DFT results

Within DD-RSH-CAM, Ta on In's site in ZnInGaO4 (R3m) is found to have a shortest Ta–O bond length, q = +2 of 1.98 Å and a Ta displacement from the ideal lattice site, charge state +2 of 0.05 Å.
The reaction O-H* + (O)2WF4* → (O)3WF3* + HF (later ligand exchange; following O-H* + WF6 → O-WF5* + HF and then O-H* + O-WF5* → (O)2WF4* + HF; the grafted W is bonded to two O of the surface) on amorphous SiO2 with 4.1 OH per nm² (1.45 nm² cell) was studied in ωB97M-V//r2SCAN+rVV10 (remark: not checked against measurements; may be largely strain; one patch of a glass that a learned potential made), where its ΔE to the non-interacting products (reaction energy) equals 1.08 eV and its energy change of reaction up to the adsorbed products equals 1.92 eV.